{"formula": "W3Mo3RuIr", "sg": "R3", "case": "point defect Ru_Ir^0, 32 atoms/cell", "xc": "DFT-r2SCAN", "average outward displacement of the defect's nearest neighbors [Å]": -0.008, "max. displacement of host atoms [Å]": 0.014}
{"formula": "MnCu2Zn6", "sg": "C2/m", "case": "(010) face, film thickness 5.7 Å", "xc": "HSE12", "remark": "not the ground state", "D(E) averaged from about 0.2 eV below to about 0.2 eV above EF [states/eV per atom]": 0.279, "spin polarization P close to the Fermi level [%]": -11.63, "maximum spin magnetic moment on a single atom [Bohr magnetons]": 4.412}
{"formula": "Ni7Zn", "sg": "Fm-3m", "case": "neutral O interstitial, 32-atom cell, Ni-rich", "xc": "vdW-DF2", "remark": "doubtful: it includes the strain energy of another functional's geometry", "E_form [eV]": 1.3}
{"formula": "Ca2RhPt3Sn4", "sg": "P-4m2", "case": "point defect Rh_Pt^0 (4-fold site), 30-atom host supercell, chemical potentials taken from the elemental phases", "xc": "DFT-r2SCAN", "E_form [eV]": 0.1}
{"formula": "Nb4AgSnC2", "sg": "P-6m2", "case": "(11-20) face, film thickness 4.8 Å", "xc": "DFT (LDA)", "D(E) averaged from about 0.2 eV below to about 0.2 eV above EF [states/eV per atom]": 0.730}
{"formula": "ordered Ge0.25Si0.75", "sg": "Pmm2", "case": "point defect Vac_Si^0 (next to 2 Ge and 2 Si), 32 atoms/cell", "xc": "optB86b-vdW", "remark": "doubtful: the moment doesn't fit the electron count, so bands are partly filled on this k-mesh", "M_tot per cell [Bohr magnetons]": 0.523, "maximum spin magnetic moment on a single atom [Bohr magnetons]": 0.117}
{"formula": "ZrIrSi", "sg": "Pnma", "case": "(100) face, film thickness 9.8 Å", "xc": "r2SCAN+SOC", "E_vac − EF [eV]": 4.8}
{"formula": "Ga4Al4Te3Se5", "sg": "P3m1", "case": "P substituting for Se (site 2 of 5), 1 in 20", "xc": "PBEsol+D3", "remark": "doubtful: the moment doesn't fit the electron count, so bands are partly filled on this k-mesh", "M_tot per cell [Bohr magnetons]": 0.602, "maximum spin magnetic moment on a single atom [Bohr magnetons]": 0.135}